DFT results

We ran r2SCAN on HSE06 geometries on the N_Si-Zn_Si complex in diamond cubic silicon (charge 0, spin 1/2, about Cs symmetry, nucleus: Si with 4 Si at 2.35 to 2.36 Å, 3.84 Å from the atom with the most spin, mean of 2 alike) (remark: the isotropic part lacks core polarization) and found that its Fermi-contact hyperfine coupling a for silicon-29 is -7.31 MHz and its ²⁹Si anisotropic hyperfine parameter b (with A∥ = a + 2b) is -2.50 MHz.

When the B_Si-C_Si complex in quartz (silica) [#154] (charge 0, spin 1/2, about C1 symmetry, nucleus: Si with 4 O at 1.60 to 1.66 Å, 1.66 Å from the atom with the most spin) is calculated with PBEsol on HSE06 geometries (remark: the isotropic part lacks core polarization), the Fermi-contact hyperfine coupling a for silicon-29 is 39.6 MHz and the ²⁹Si anisotropic hyperfine parameter b (with A∥ = a + 2b) is 0.89 MHz.

We ran r2SCAN on HSE06 geometries on the V_C-V_C complex in 3C-silicon carbide [#216] (3C polytype, charge +1, spin 1/2, about Cs symmetry, nucleus: Si with 4 C at 1.88 to 1.89 Å, 3.05 Å from the atom with the most spin, mean of 2 alike) (remark: the isotropic part lacks core polarization) and found that its Fermi-contact hyperfine coupling a for silicon-29 is -18.2 MHz and its ²⁹Si anisotropic hyperfine parameter b (with A∥ = a + 2b) is -2.46 MHz.

We ran DFT-HSE06 on the point defect V_N in β-silicon nitride [#176] (charge +2, spin 1/2, on the N site with 3 Si at a mean 1.73 Å, about Cs symmetry, nucleus: Si with 3 N at 1.68 Å, with the most spin) (remark: this charge is never the stable one; the isotropic part lacks core polarization) and found that its Fermi-contact hyperfine coupling a for silicon-29 is -93.2 MHz and its ²⁹Si anisotropic hyperfine parameter b (with A∥ = a + 2b) is -14.2 MHz.

When the point defect Cu_Si in zinc blende Si0.5Ge0.5 (an ordered alloy, charge 0, spin 1/2, about Cs symmetry, nucleus: Si with 4 Ge at 2.40 Å, 6.07 Å from the atom with the most spin) is calculated with DFT-HSE06 (remark: not the lowest state that a search found; not HSE06's ground state; probably depends on the cell's size; a mean over unlike nuclei or directions; sensitive to the k-mesh; the isotropic part lacks core polarization), the Fermi-contact hyperfine coupling a for silicon-29 is -5.61 MHz and the ²⁹Si anisotropic hyperfine parameter b (with A∥ = a + 2b) is -2.13 MHz.

We ran DD-PBE0 on HSE06 geometries on the point defect P_Si in disilicon dinitride oxide [#36] (charge -2, spin 1/2, about C1 symmetry, nucleus: Si with 1 O at 1.62 Å and 3 N at 1.72 to 1.74 Å, 2.74 Å from the atom with the most spin) (remark: this charge is never the stable one; the isotropic part lacks core polarization) and found that its Fermi-contact hyperfine coupling a for silicon-29 is -9.85 MHz and its ²⁹Si anisotropic hyperfine parameter b (with A∥ = a + 2b) is -0.82 MHz.